Calculated properties

We ran r2SCAN+rVV10 on the etch step (*NH)3SiF + H(g) → (*NH)2SiHF + *NH• (H• breaking the Si-N back bond, from the Si side; NH in place of three of the site's O neighbours) on silanol-terminated alpha-cristobalite SiO2 (101) surface, 4.9 OH nm⁻², all single silanols (1.63 nm² cell) (remark: not checked against measurements) and found that its adsorption energy before reaction (negative if bound) is -0.10 eV and its reaction energy (from the separated reactants to the product, at the best site found) is 1.05 eV.
We ran HSE06-D3(BJ)//r2SCAN+rVV10 with a ωB97M-V cluster correction on the etch step (*Si)SiF3 + HCl(g) → *SiH + SiClF3(g) (HCl breaking the last Si-Si back bond) on (111) surface of silicon with every outermost atom terminated by a single hydrogen atom (1.15 nm² cell) (remark: not checked against measurements) and found that its adsorption energy before reaction (negative if bound) is -0.19 eV, its reaction energy (from the separated reactants to the separated products) is -0.64 eV, its reaction energy (from the separated reactants to the adsorbed products, before desorption) is -0.86 eV and its desorption energy of the gaseous product is 0.23 eV.
We ran r2SCAN+rVV10 on the reaction H(g) + SiH2Cl* → SiH2* + HCl(g) (abstraction by a radical) at a surface C atom on 4H-SiC(000-1) with all other surface sites terminated by H (a neighbouring C bears H, 0.98 nm² cell) (remark: not checked against measurements) and found that its adsorption energy before reaction (negative if bound) is -0.09 eV, its reaction energy (from the separated reactants to the separated products) is 0.18 eV, its reaction energy (from the separated reactants to the adsorbed products, before desorption) is 0.03 eV and its desorption energy of the gaseous product is 0.15 eV.
We ran rev-vdW-DF2//r2SCAN+rVV10 on the etch step (*Ge)GeF3 + H2O(g) → *GeH + GeF3(OH)(g) (H2O breaking the last Ge-Ge back bond; once the site has reacted with 2 HF) on dimerized Ge(100)-(2×1) with one terminal Ge-H bond per dimer atom (1.28 nm² cell) (remark: not checked against measurements) and found that its adsorption energy before reaction (negative if bound) is -0.32 eV.
We ran HSE06-D3(BJ)//r2SCAN+rVV10 on the reaction PH3(g) → PH2* + H* (dissociative adsorption) at the two atoms of one dimer (bare Si and bare Si) on clean Si(001)-(2×1) with a single subsurface Ge dopant atom just under the site (2.36 nm² cell) (remark: not checked against measurements) and found that its adsorption energy before reaction (negative if bound) is -1.44 eV and its reaction energy (from the separated reactants to the product) is -2.44 eV.